Computed values

According to GGA-PBE, hexagonal Lu-Co-Be compound LuCo3Be2 (P6/mmm, no. 191) has an E_form of -0.3 eV per atom.

At the r²SCAN level, monoclinic CsCr5Se8 (cesium chromium selenide) (C2/m, no. 12) (remark: the magnetic order is undecided) shows a net magnetization of 1.1 μB per atom.

According to r²SCAN, Cs2TlGaF6 (R3) has a density of 5.35 g/cc, an E_compound − E_competing phases of 39 meV per atom and a cohesive energy of the solid of 3.93 eV per atom.

According to r2SCAN+rVV10, SrHgO2 (P63/mmc) has a net magnetization of 0.0 μB per atom.

At the HSE level, rhombohedral CsLaTe2 (cesium lanthanum telluride) (R-3m, no. 166) shows a calculated band gap of 2.2 eV.

According to r²SCAN, TlCu2GaTe4 (I-4) has a volume per atom of 29 Å^3/atom.

At the r2SCANh level, orthorhombic PbLu2ZnO5 (lead lutetium zinc oxide) (Imm2, no. 44) shows a calculated band gap of 4.0 eV.

At the r²SCAN level, orthorhombic Ba4Mn3O9 (barium manganese oxide) (Imm2, no. 44) shows a calculated lowest direct bandgap of 1.58 eV.

According to r²SCAN, cubic V6IrSb (vanadium iridium antimonide) (Pm-3, no. 200) has a net magnetization of 0.0 μB per atom.

At the r²SCAN level, IrB3S3 (R3m) shows a calculated band gap of 2.0 eV.

At the GGA-PBE level, orthorhombic CoBrCl (Pmm2, no. 25) shows a volume per atom of 31 Å^3/atom.

At the r²SCAN level, tetragonal K2Mn3FeAs4 (potassium manganese iron arsenide) (P42/mcm, no. 132) shows an E_form of -0.6 eV per atom.

According to r2SCAN+U, triclinic NiFe4Ti3O12 (nickel iron titanium oxide) (P-1, no. 2) has an E_form of -2.3 eV per atom.

According to r²SCAN, rhombohedral thallium hexafluorophosphate (R-3m, no. 166) has a high-frequency dielectric constant ε∞ (r2SCAN) of 2.22.

According to r²SCAN, trigonal LuScNi2P2 (lutetium scandium nickel phosphide) (P-3m1, no. 164) has a calculated band gap of 0.0 eV.

According to r²SCAN, KHgBr3 (P213) has an E_form of -1.1 eV per atom. Measurements on KHgBr3 (phase not stated) find a formation enthalpy of -550.2 kJ/mol, or -1.1405 eV/atom.

According to r2SCAN+rVV10, rhombohedral Hg-Cd compound HgCd3 (R-3m, no. 166) has a net magnetization of 0.0 μB per atom.

According to PBEsol+U+V, trigonal CoAs2O6 (P-31m, no. 162) has a d-orbital contribution to the valence band maximum from PBEsol+U+V of 2 %, a mean U_LR of 8.13 eV and a metal–ligand Hubbard ⟨V⟩ (LR) of 1.05 eV.

At the r2SCAN+U level, monoclinic K2NaNi3O6 (potassium sodium nickel oxide) (C2/m, no. 12) shows a volume per atom of 11 Å^3/atom.

According to r²SCAN, hexagonal Yb-Cu-Bi compound YbCuBi (P63mc, no. 186) has a density of 10.67 g/cc, an E_compound − E_competing phases of 58 meV per atom, a cohesive energy of the solid of 3.29 eV per atom and a DOS(EF) of 0.18 per eV per atom.

At the GGA-PBE level, hexagonal ZrFe3B2 (zirconium iron boride) (P6/mmm, no. 191) shows a density of 7.31 g/cc, an E_compound − E_competing phases of 39 meV per atom, a cohesive energy of the solid of 6.04 eV per atom and a DOS(EF) of 0.77 per eV per atom.

According to r²SCAN, orthorhombic Li2NiMnO4 (lithium nickel manganese oxide) (Imma, no. 74) has a volume per atom of 9 Å^3/atom.

According to r²SCAN, cubic LaNi3Si3 (lanthanum nickel silicide) (Pm-3n, no. 223) has a density of 5.49 g/cc, an E_compound − E_competing phases of 284 meV per atom, a cohesive energy of the solid of 4.97 eV per atom and a DOS(EF) of 0.54 per eV per atom.

According to GGA-PBE, Sr2InSbO6 (P21/c) has a density of 6.08 g/cc, an E_compound − E_competing phases of -35 meV per atom and a cohesive energy of the solid of 4.83 eV per atom. Measurements on Sr2InSbO6 (cubic, Fm-3m) find a density of 6.34 g/cm³.